Relaxed structures from a DFT study of O2 adsorbed on hydroxylated α-Al2O3(1-102), with 4.1 terminal OH and 4.1 bridging OH per nm²

They can include metastable forms and reference structures, such as a clean host or a free molecule. Learned potentials proposed many of the starting structures, and made any amorphous part.

A slab (Al60H20O102, net moment 2 μB), relaxed in r2SCAN+rVV10 with the first 65 atoms held:
182
Lattice="10.7983 0 0 0.6738 11.2722 0 0 0 30" pbc="T T F"
H 9.309 0.597 5
H 5.128 2.852 5.002
H 0.938 5.106 5
H 7.551 7.364 5.001
H 3.372 9.616 5.002
O 9.184 0.006 5.743
O 5 2.26 5.744
O 0.815 4.515 5.743
O 7.428 6.771 5.744
O 3.245 9.024 5.744
H 6.199 1.309 6.363
H 2.016 3.564 6.362
H 8.631 5.818 6.363
H 4.444 8.073 6.362
H 11.059 10.328 6.363
O 6.59 0.655 7.027
O 2.405 2.909 7.026
O 9.019 5.164 7.027
O 4.834 7.418 7.027
O 0.65 9.673 7.026
O 1.938 0.255 7.116
O 8.552 2.51 7.116
O 4.368 4.764 7.116
O 10.981 7.018 7.116
O 6.796 9.273 7.116
Al 8.48 0.653 7.254
Al 4.296 2.907 7.255
Al 10.91 5.162 7.255
Al 6.725 7.416 7.255
Al 2.541 9.671 7.255
Al 1.013 1.689 7.575
Al 7.627 3.944 7.575
Al 3.443 6.198 7.575
Al 10.056 8.452 7.575
Al 5.872 10.707 7.576
O 10.252 0.896 8.113
O 4.387 1.123 8.067
O 6.068 3.151 8.114
O 0.202 3.378 8.067
O 1.883 5.405 8.114
O 6.816 5.633 8.067
O 8.497 7.659 8.114
O 2.631 7.887 8.067
O 4.312 9.914 8.114
O 9.245 10.141 8.067
Al 2.867 0.288 8.807
Al 9.481 2.543 8.807
Al 5.297 4.797 8.807
Al 1.112 7.052 8.807
Al 7.726 9.306 8.807
Al 6.195 1.466 8.877
Al 2.01 3.721 8.877
Al 8.624 5.976 8.878
Al 4.439 8.23 8.877
Al 11.053 10.484 8.877
O 7.992 1.322 9.22
O 1.819 1.793 9.235
O 3.807 3.576 9.22
O 8.433 4.047 9.235
O 10.421 5.831 9.22
O 4.249 6.301 9.235
O 6.236 8.085 9.22
O 10.862 8.556 9.235
O 2.051 10.34 9.22
O 6.678 10.811 9.236
O 10.097 2.154 10.537
O 5.911 4.408 10.537
O 1.727 6.663 10.537
O 8.339 8.918 10.537
O 4.155 11.172 10.539
O 5.492 1.721 10.558
O 1.308 3.976 10.558
O 7.921 6.232 10.557
O 3.737 8.486 10.558
O 10.351 10.74 10.558
Al 8.587 0.925 10.901
Al 1.108 2.059 10.931
Al 4.403 3.178 10.901
Al 7.72 4.314 10.93
Al 11.017 5.433 10.9
Al 3.535 6.569 10.93
Al 6.831 7.689 10.901
Al 10.148 8.824 10.93
Al 2.649 9.945 10.902
Al 5.963 11.079 10.931
O 7.097 0.095 11.632
O 1.233 0.349 11.616
O 2.913 2.347 11.633
O 7.846 2.602 11.611
O 9.527 4.603 11.629
O 3.661 4.856 11.61
O 5.342 6.858 11.63
O 10.274 7.112 11.61
O 1.157 9.113 11.63
O 6.089 9.367 11.612
Al 3.039 0.637 12.321
Al 6.356 1.771 12.343
Al 9.655 2.89 12.309
Al 2.171 4.026 12.342
Al 5.468 5.144 12.309
Al 8.784 6.282 12.338
Al 1.284 7.4 12.308
Al 4.599 8.536 12.342
Al 7.895 9.655 12.312
Al 11.214 10.789 12.342
O 4.848 0.544 12.711
O 9.45 0.974 12.683
O 0.665 2.794 12.706
O 5.265 3.227 12.683
O 7.276 5.052 12.702
O 1.081 5.483 12.682
O 3.092 7.305 12.703
O 7.694 7.739 12.684
O 9.704 9.56 12.705
O 3.512 9.994 12.688
O 2.338 0.901 14.024
O 6.952 1.379 14.027
O 8.939 3.159 14.001
O 2.769 3.631 14.023
O 4.752 5.412 14.001
O 9.379 5.887 14.019
O 0.567 7.667 14.002
O 5.196 8.14 14.023
O 7.18 9.924 14.008
O 1.011 10.395 14.023
Al 5.455 0.154 14.446
Al 8.75 1.231 14.362
Al 1.285 2.399 14.438
Al 4.564 3.48 14.363
Al 7.892 4.663 14.431
Al 0.376 5.74 14.36
Al 3.704 6.913 14.433
Al 6.992 7.995 14.364
Al 10.317 9.168 14.434
Al 2.811 10.255 14.37
O 4.694 1.805 15.148
O 0.504 4.058 15.123
O 7.121 6.311 15.127
O 2.932 8.562 15.121
O 9.547 10.818 15.127
O 10.557 1.571 15.172
O 6.371 3.831 15.162
O 2.185 6.082 15.173
O 8.798 8.337 15.176
O 4.617 10.585 15.194
Al 3.14 1.005 15.721
Al 9.748 3.263 15.659
Al 5.563 5.514 15.658
Al 1.375 7.771 15.66
Al 7.987 10.026 15.666
Al 6.474 2.052 15.981
Al 2.27 4.3 15.98
Al 8.889 6.552 15.986
Al 4.703 8.799 15.985
Al 11.313 11.059 15.979
O 6.396 0.191 16.132
O 2.19 2.448 16.123
O 8.82 4.695 16.121
O 4.635 6.944 16.12
O 11.244 9.201 16.122
O 8.362 2.041 16.209
O 4.165 4.299 16.213
O 10.78 6.551 16.212
O 6.594 8.806 16.219
O 2.398 11.046 16.216
H 8.749 1.387 16.874
H 4.551 3.665 16.887
H 0.371 5.898 16.875
H 6.983 8.151 16.881
H 2.763 10.375 16.87
O 9.946 0.43 17.499
O 5.834 2.745 17.5
O 1.576 4.946 17.498
O 8.19 7.194 17.501
O 3.974 9.38 17.511
O 3.818 0.835 17.858
H 1.434 4.344 18.229
H 8.058 6.593 18.235
H 3.824 8.725 18.194
H 10.477 11.093 18.224
H 5.852 2.225 18.303
O 3.08 1.001 18.799

A slab (Al60H20O102, net moment 2 μB), relaxed in r2SCAN+rVV10 with the first 65 atoms held:
182
Lattice="10.7983 0 0 0.6738 11.2722 0 0 0 30" pbc="T T F"
H 9.309 0.597 5
H 5.128 2.852 5.002
H 0.938 5.106 5
H 7.551 7.364 5.001
H 3.372 9.616 5.002
O 9.184 0.006 5.743
O 5 2.26 5.744
O 0.815 4.515 5.743
O 7.428 6.771 5.744
O 3.245 9.024 5.744
H 6.199 1.309 6.363
H 2.016 3.564 6.362
H 8.631 5.818 6.363
H 4.444 8.073 6.362
H 11.059 10.328 6.363
O 6.59 0.655 7.027
O 2.405 2.909 7.026
O 9.019 5.164 7.027
O 4.834 7.418 7.027
O 0.65 9.673 7.026
O 1.938 0.255 7.116
O 8.552 2.51 7.116
O 4.368 4.764 7.116
O 10.981 7.018 7.116
O 6.796 9.273 7.116
Al 8.48 0.653 7.254
Al 4.296 2.907 7.255
Al 10.91 5.162 7.255
Al 6.725 7.416 7.255
Al 2.541 9.671 7.255
Al 1.013 1.689 7.575
Al 7.627 3.944 7.575
Al 3.443 6.198 7.575
Al 10.056 8.452 7.575
Al 5.872 10.707 7.576
O 10.252 0.896 8.113
O 4.387 1.123 8.067
O 6.068 3.151 8.114
O 0.202 3.378 8.067
O 1.883 5.405 8.114
O 6.816 5.633 8.067
O 8.497 7.659 8.114
O 2.631 7.887 8.067
O 4.312 9.914 8.114
O 9.245 10.141 8.067
Al 2.867 0.288 8.807
Al 9.481 2.543 8.807
Al 5.297 4.797 8.807
Al 1.112 7.052 8.807
Al 7.726 9.306 8.807
Al 6.195 1.466 8.877
Al 2.01 3.721 8.877
Al 8.624 5.976 8.878
Al 4.439 8.23 8.877
Al 11.053 10.484 8.877
O 7.992 1.322 9.22
O 1.819 1.793 9.235
O 3.807 3.576 9.22
O 8.433 4.047 9.235
O 10.421 5.831 9.22
O 4.249 6.301 9.235
O 6.236 8.085 9.22
O 10.862 8.556 9.235
O 2.051 10.34 9.22
O 6.678 10.811 9.236
O 10.096 2.153 10.537
O 5.911 4.408 10.537
O 1.726 6.664 10.537
O 8.34 8.918 10.539
O 4.157 11.171 10.537
O 5.493 1.721 10.558
O 1.308 3.977 10.557
O 7.922 6.232 10.558
O 3.737 8.485 10.557
O 10.35 10.738 10.558
Al 8.587 0.923 10.901
Al 1.106 2.059 10.93
Al 4.404 3.178 10.9
Al 7.72 4.314 10.93
Al 11.016 5.434 10.901
Al 3.534 6.569 10.929
Al 6.833 7.69 10.902
Al 10.147 8.824 10.931
Al 2.647 9.942 10.901
Al 5.966 11.077 10.932
O 7.098 0.093 11.633
O 1.232 0.347 11.611
O 2.913 2.348 11.629
O 7.845 2.602 11.61
O 9.526 4.603 11.63
O 3.661 4.857 11.609
O 5.342 6.858 11.63
O 10.274 7.112 11.612
O 1.157 9.112 11.632
O 6.091 9.366 11.616
Al 3.041 0.636 12.309
Al 6.355 1.771 12.342
Al 9.652 2.89 12.309
Al 2.17 4.028 12.338
Al 5.468 5.146 12.308
Al 8.783 6.281 12.341
Al 1.282 7.401 12.312
Al 4.6 8.534 12.341
Al 7.898 9.655 12.321
Al 11.214 10.788 12.343
O 4.85 0.54 12.706
O 9.45 0.972 12.683
O 0.663 2.798 12.702
O 5.266 3.229 12.682
O 7.276 5.051 12.703
O 1.08 5.485 12.684
O 3.091 7.306 12.704
O 7.696 7.739 12.688
O 9.706 9.561 12.711
O 3.51 9.991 12.683
O 2.325 0.904 14.001
O 6.953 1.377 14.022
O 8.936 3.157 14.001
O 2.765 3.632 14.019
O 4.752 5.412 14.001
O 9.381 5.885 14.022
O 0.566 7.669 14.007
O 5.195 8.14 14.022
O 7.196 9.918 14.024
O 1.012 10.397 14.027
Al 5.469 0.144 14.438
Al 8.748 1.225 14.363
Al 1.278 2.408 14.43
Al 4.561 3.485 14.36
Al 7.888 4.658 14.432
Al 0.378 5.74 14.364
Al 3.703 6.913 14.433
Al 6.995 8.001 14.369
Al 10.313 9.172 14.445
Al 2.81 10.248 14.362
O 4.689 1.804 15.123
O 0.507 4.056 15.127
O 7.117 6.307 15.122
O 2.933 8.563 15.127
O 9.553 10.822 15.147
O 10.555 1.576 15.161
O 6.369 3.827 15.173
O 2.184 6.082 15.176
O 8.801 8.33 15.193
O 4.617 10.589 15.171
Al 3.134 1.008 15.658
Al 9.748 3.26 15.657
Al 5.559 5.516 15.66
Al 1.374 7.771 15.666
Al 7.999 10.022 15.721
Al 6.455 2.045 15.979
Al 2.276 4.298 15.986
Al 8.887 6.544 15.984
Al 4.699 8.804 15.978
Al 11.332 11.069 15.979
O 6.374 0.192 16.122
O 2.206 2.44 16.121
O 8.819 4.688 16.119
O 4.63 6.947 16.122
O 11.254 9.209 16.131
O 8.35 2.044 16.212
O 4.166 4.297 16.212
O 10.779 6.551 16.218
O 6.583 8.791 16.215
O 2.422 11.059 16.209
H 8.736 1.41 16.886
H 4.556 3.643 16.875
H 0.369 5.897 16.88
H 6.948 8.12 16.868
H 2.809 10.404 16.872
O 10.018 0.489 17.499
O 5.762 2.69 17.498
O 1.576 4.94 17.5
O 8.159 7.127 17.51
O 4.007 9.448 17.498
O 8.67 9.85 17.859
H 5.618 2.087 18.227
H 1.445 4.34 18.235
H 8.009 6.472 18.193
H 3.865 8.839 18.224
H 10.715 11.245 18.304
O 7.927 10.03 18.793

A slab (Al60H20O102, net moment 2 μB), relaxed in r2SCAN+rVV10 with the first 65 atoms held:
182
Lattice="10.7983 0 0 0.6738 11.2722 0 0 0 30" pbc="T T F"
H 9.309 0.597 5
H 5.128 2.852 5.002
H 0.938 5.106 5
H 7.551 7.364 5.001
H 3.372 9.616 5.002
O 9.184 0.006 5.743
O 5 2.26 5.744
O 0.815 4.515 5.743
O 7.428 6.771 5.744
O 3.245 9.024 5.744
H 6.199 1.309 6.363
H 2.016 3.564 6.362
H 8.631 5.818 6.363
H 4.444 8.073 6.362
H 11.059 10.328 6.363
O 6.59 0.655 7.027
O 2.405 2.909 7.026
O 9.019 5.164 7.027
O 4.834 7.418 7.027
O 0.65 9.673 7.026
O 1.938 0.255 7.116
O 8.552 2.51 7.116
O 4.368 4.764 7.116
O 10.981 7.018 7.116
O 6.796 9.273 7.116
Al 8.48 0.653 7.254
Al 4.296 2.907 7.255
Al 10.91 5.162 7.255
Al 6.725 7.416 7.255
Al 2.541 9.671 7.255
Al 1.013 1.689 7.575
Al 7.627 3.944 7.575
Al 3.443 6.198 7.575
Al 10.056 8.452 7.575
Al 5.872 10.707 7.576
O 10.252 0.896 8.113
O 4.387 1.123 8.067
O 6.068 3.151 8.114
O 0.202 3.378 8.067
O 1.883 5.405 8.114
O 6.816 5.633 8.067
O 8.497 7.659 8.114
O 2.631 7.887 8.067
O 4.312 9.914 8.114
O 9.245 10.141 8.067
Al 2.867 0.288 8.807
Al 9.481 2.543 8.807
Al 5.297 4.797 8.807
Al 1.112 7.052 8.807
Al 7.726 9.306 8.807
Al 6.195 1.466 8.877
Al 2.01 3.721 8.877
Al 8.624 5.976 8.878
Al 4.439 8.23 8.877
Al 11.053 10.484 8.877
O 7.992 1.322 9.22
O 1.819 1.793 9.235
O 3.807 3.576 9.22
O 8.433 4.047 9.235
O 10.421 5.831 9.22
O 4.249 6.301 9.235
O 6.236 8.085 9.22
O 10.862 8.556 9.235
O 2.051 10.34 9.22
O 6.678 10.811 9.236
O 10.096 2.154 10.536
O 5.91 4.41 10.537
O 1.726 6.663 10.54
O 8.341 8.916 10.537
O 4.156 11.171 10.536
O 5.493 1.723 10.556
O 1.308 3.978 10.558
O 7.921 6.231 10.558
O 3.736 8.483 10.558
O 10.351 10.738 10.557
Al 8.588 0.923 10.9
Al 1.106 2.06 10.93
Al 4.402 3.18 10.901
Al 7.718 4.316 10.929
Al 11.018 5.436 10.903
Al 3.533 6.57 10.93
Al 6.831 7.688 10.901
Al 10.151 8.822 10.931
Al 2.647 9.94 10.901
Al 5.964 11.077 10.93
O 7.098 0.093 11.628
O 1.231 0.347 11.608
O 2.913 2.349 11.63
O 7.845 2.603 11.608
O 9.527 4.604 11.63
O 3.66 4.859 11.612
O 5.34 6.858 11.633
O 10.277 7.112 11.617
O 1.158 9.109 11.632
O 6.089 9.365 11.611
Al 3.038 0.635 12.307
Al 6.354 1.774 12.336
Al 9.652 2.892 12.307
Al 2.17 4.027 12.341
Al 5.465 5.147 12.312
Al 8.785 6.28 12.341
Al 1.284 7.4 12.324
Al 4.6 8.533 12.344
Al 7.901 9.653 12.308
Al 11.213 10.788 12.341
O 4.847 0.544 12.699
O 9.45 0.974 12.681
O 0.662 2.796 12.701
O 5.265 3.231 12.684
O 7.274 5.051 12.704
O 1.084 5.485 12.69
O 3.092 7.307 12.714
O 7.694 7.737 12.682
O 9.709 9.556 12.706
O 3.509 9.989 12.681
O 2.321 0.903 13.997
O 6.95 1.378 14.017
O 8.935 3.157 13.999
O 2.767 3.632 14.023
O 4.75 5.417 14.009
O 9.379 5.886 14.022
O 0.587 7.661 14.029
O 5.196 8.142 14.029
O 7.184 9.922 13.999
O 1.014 10.393 14.02
Al 5.464 0.154 14.426
Al 8.745 1.23 14.358
Al 1.273 2.4 14.429
Al 4.563 3.486 14.363
Al 7.887 4.658 14.432
Al 0.381 5.748 14.371
Al 3.698 6.92 14.449
Al 6.995 7.994 14.36
Al 10.33 9.16 14.439
Al 2.807 10.242 14.361
O 4.691 1.802 15.125
O 0.502 4.051 15.115
O 7.117 6.309 15.124
O 4.616 10.595 15.149
O 9.546 10.822 15.121
O 10.552 1.572 15.171
O 6.367 3.828 15.176
O 2.19 6.076 15.207
O 8.802 8.333 15.169
O 2.941 8.569 15.156
Al 3.135 1.002 15.652
Al 9.743 3.261 15.657
Al 5.559 5.516 15.666
Al 1.384 7.769 15.738
Al 7.994 10.026 15.656
Al 6.459 2.042 15.985
Al 2.271 4.281 15.978
Al 8.88 6.55 15.976
Al 4.723 8.824 15.978
Al 11.312 11.062 15.979
O 6.39 0.186 16.118
O 2.204 2.429 16.114
O 8.813 4.691 16.12
O 4.645 6.957 16.136
O 11.23 9.212 16.12
O 8.35 2.042 16.21
O 4.163 4.299 16.221
O 10.762 6.534 16.216
O 6.61 8.805 16.207
O 2.409 11.061 16.207
H 8.739 1.388 16.873
H 4.553 3.642 16.881
H 11.115 5.865 16.873
H 6.996 8.148 16.871
H 2.8 10.435 16.885
O 9.947 0.438 17.497
O 5.76 2.685 17.5
O 1.529 4.826 17.512
O 8.183 7.191 17.495
O 4.099 9.545 17.488
O 1.972 7.625 17.891
H 5.626 2.084 18.233
H 1.363 4.138 18.158
H 8.051 6.587 18.227
H 10.48 11.106 18.226
H 4.181 9.105 18.332
O 2.867 7.004 18.41

A slab (Al60H20O102, net moment 2 μB), relaxed in r2SCAN+rVV10 with the first 65 atoms held:
182
Lattice="10.7983 0 0 0.6738 11.2722 0 0 0 30" pbc="T T F"
H 9.309 0.597 5
H 5.128 2.852 5.002
H 0.938 5.106 5
H 7.551 7.364 5.001
H 3.372 9.616 5.002
O 9.184 0.006 5.743
O 5 2.26 5.744
O 0.815 4.515 5.743
O 7.428 6.771 5.744
O 3.245 9.024 5.744
H 6.199 1.309 6.363
H 2.016 3.564 6.362
H 8.631 5.818 6.363
H 4.444 8.073 6.362
H 11.059 10.328 6.363
O 6.59 0.655 7.027
O 2.405 2.909 7.026
O 9.019 5.164 7.027
O 4.834 7.418 7.027
O 0.65 9.673 7.026
O 1.938 0.255 7.116
O 8.552 2.51 7.116
O 4.368 4.764 7.116
O 10.981 7.018 7.116
O 6.796 9.273 7.116
Al 8.48 0.653 7.254
Al 4.296 2.907 7.255
Al 10.91 5.162 7.255
Al 6.725 7.416 7.255
Al 2.541 9.671 7.255
Al 1.013 1.689 7.575
Al 7.627 3.944 7.575
Al 3.443 6.198 7.575
Al 10.056 8.452 7.575
Al 5.872 10.707 7.576
O 10.252 0.896 8.113
O 4.387 1.123 8.067
O 6.068 3.151 8.114
O 0.202 3.378 8.067
O 1.883 5.405 8.114
O 6.816 5.633 8.067
O 8.497 7.659 8.114
O 2.631 7.887 8.067
O 4.312 9.914 8.114
O 9.245 10.141 8.067
Al 2.867 0.288 8.807
Al 9.481 2.543 8.807
Al 5.297 4.797 8.807
Al 1.112 7.052 8.807
Al 7.726 9.306 8.807
Al 6.195 1.466 8.877
Al 2.01 3.721 8.877
Al 8.624 5.976 8.878
Al 4.439 8.23 8.877
Al 11.053 10.484 8.877
O 7.992 1.322 9.22
O 1.819 1.793 9.235
O 3.807 3.576 9.22
O 8.433 4.047 9.235
O 10.421 5.831 9.22
O 4.249 6.301 9.235
O 6.236 8.085 9.22
O 10.862 8.556 9.235
O 2.051 10.34 9.22
O 6.678 10.811 9.236
O 10.095 2.155 10.537
O 5.911 4.409 10.539
O 1.728 6.662 10.537
O 8.34 8.916 10.537
O 4.156 11.172 10.536
O 5.492 1.723 10.558
O 1.308 3.977 10.557
O 7.921 6.229 10.558
O 3.737 8.484 10.557
O 10.351 10.74 10.557
Al 8.587 0.925 10.901
Al 1.105 2.061 10.93
Al 4.404 3.181 10.902
Al 7.718 4.315 10.931
Al 11.017 5.433 10.901
Al 3.537 6.568 10.931
Al 6.832 7.686 10.901
Al 10.149 8.823 10.93
Al 2.648 9.942 10.9
Al 5.964 11.078 10.93
O 7.097 0.094 11.63
O 1.232 0.349 11.609
O 2.913 2.349 11.63
O 7.845 2.603 11.612
O 9.526 4.604 11.632
O 3.662 4.857 11.616
O 5.343 6.856 11.632
O 10.274 7.111 11.611
O 1.158 9.111 11.629
O 6.09 9.365 11.61
Al 3.039 0.637 12.308
Al 6.355 1.773 12.341
Al 9.651 2.892 12.311
Al 2.171 4.026 12.341
Al 5.469 5.146 12.32
Al 8.785 6.279 12.343
Al 1.286 7.399 12.309
Al 4.6 8.534 12.341
Al 7.897 9.653 12.309
Al 11.213 10.791 12.337
O 4.847 0.542 12.702
O 9.45 0.976 12.684
O 0.661 2.797 12.704
O 5.267 3.23 12.687
O 7.277 5.053 12.711
O 1.081 5.482 12.682
O 3.095 7.303 12.705
O 7.694 7.736 12.682
O 9.705 9.561 12.701
O 3.51 9.992 12.682
O 2.322 0.903 14.001
O 6.952 1.376 14.022
O 8.935 3.161 14.007
O 2.766 3.631 14.022
O 4.767 5.409 14.023
O 9.381 5.888 14.026
O 0.57 7.668 14
O 5.198 8.14 14.022
O 7.181 9.921 14.001
O 1.01 10.396 14.019
Al 5.459 0.15 14.432
Al 8.747 1.231 14.364
Al 1.274 2.404 14.433
Al 4.566 3.491 14.369
Al 7.884 4.663 14.444
Al 0.38 5.739 14.361
Al 3.714 6.907 14.437
Al 6.993 7.989 14.362
Al 10.321 9.171 14.43
Al 2.805 10.249 14.36
O 4.688 1.798 15.12
O 0.504 4.054 15.126
O 7.123 6.313 15.147
O 2.933 8.567 15.122
O 9.55 10.819 15.126
O 10.553 1.573 15.176
O 6.372 3.821 15.193
O 2.188 6.08 15.171
O 8.8 8.339 15.161
O 4.614 10.591 15.173
Al 3.13 1.007 15.66
Al 9.743 3.263 15.665
Al 5.569 5.513 15.719
Al 1.379 7.771 15.658
Al 7.992 10.023 15.657
Al 6.458 2.036 15.984
Al 2.27 4.295 15.977
Al 8.902 6.56 15.979
Al 4.699 8.809 15.978
Al 11.318 11.061 15.985
O 6.39 0.18 16.119
O 2.201 2.438 16.122
O 8.825 4.7 16.131
O 4.618 6.956 16.122
O 11.249 9.204 16.12
O 8.35 2.043 16.218
O 4.154 4.282 16.215
O 10.791 6.549 16.208
O 6.594 8.807 16.212
O 2.411 11.06 16.211
H 8.738 1.388 16.88
H 4.518 3.612 16.869
H 0.381 5.894 16.872
H 6.981 8.173 16.884
H 2.8 10.406 16.874
O 9.945 0.431 17.5
O 5.73 2.617 17.511
O 1.578 4.939 17.498
O 8.264 7.254 17.499
O 4.006 9.453 17.498
O 6.24 5.347 17.86
H 5.58 1.96 18.192
H 1.435 4.33 18.223
H 3.862 8.849 18.227
H 10.488 11.104 18.235
H 8.28 6.734 18.301
O 5.496 5.525 18.795
